First-principles data

rev-vdW-DF2 run on the reaction Ru(CH2CHCH2)2(cod)* → Ru(CH2CHCH2)2* + cod* on Ru(0001) precovered with 1.9 CH2CHCH2 per nm², 1.59 nm² cell, cod: 1,5-cyclooctadiene (remark: DFT didn't follow the whole path; the saddle is mainly another motion than the bond's breaking) finished: Ru-C distance in the transition state (breaking bond) = 2.63 Å, magnitude of the transition state's imaginary frequency (rigid slab) = 68 cm-1, net Bader charge on the adsorbate in the transition state = -0.53 e, zero-point correction to the forward barrier = -0.20 eV